Calculated properties

hexagonal Zr5Pb3Sb (space group No. 193) by r2SCAN meta-GGA -> density of states within about 0.4 eV of the Fermi level 0.469 states/eV per atom
hexagonal Zr5ZnSn3 (space group No. 193), Al_{Zn} defect, 1/4 substitution by r2SCAN+SOC -> density of states within about 0.4 eV of the Fermi level 0.656 states/eV per atom
monoclinic ordered Hf0.75Zr0.25S1.75Te0.25 (space group No. 6) by r2SCAN meta-GGA (remark: doubtful: the average over energy may be far from the value at the Fermi level itself, and can even change the other way) -> density of states within about 0.4 eV of the Fermi level 0.119 states/eV per atom
trigonal VSn4S3Se7 (space group No. 156), Sb_{Sn} defect (site 2 of 4), 1/12 substitution by HSE06+D3(BJ) -> density of states within about 0.4 eV of the Fermi level 0.130 states/eV per atom, spin polarisation near the Fermi level 34.96 %, largest spin moment on one atom 1.837 μB
gamma-TiAl (space group P4/mmm), Mg substituting for Al, 12.5% Mg by r2SCAN meta-GGA -> density of states within about 0.4 eV of the Fermi level 0.871 states/eV per atom
tetragonal Y2PtAg (space group No. 123) by SG4 -> density of states within about 0.4 eV of the Fermi level 0.693 states/eV per atom
cubic Ta3Ir (space group No. 223), Hf_{Ta} defect, 1/24 substitution by DFT (PBEsol) -> density of states within about 0.4 eV of the Fermi level 0.540 states/eV per atom
Sr4Zn3Ga (space group Pmm2), neutral Ga interstitial, 32-atom cell by DFT (PBEsol) -> density of states within about 0.4 eV of the Fermi level 0.800 states/eV per atom